DFT results

| crystal | symmetry | method | result |
|---|---|---|---|
| Ca<sub>2</sub>MnV<sub>2</sub>O<sub>8</sub> | C2/m | HSE06 hybrid DFT | mean bond length at the V site for 4-fold coordination 1.870 Å; mean bond length at the Mn site for 4-fold coordination 1.880 Å |
| Hf<sub>2</sub>VTa<sub>6</sub>C<sub>6</sub> | Immm | r2SCAN meta-GGA | mean bond length at the V site for 4-fold coordination 2.204 Å |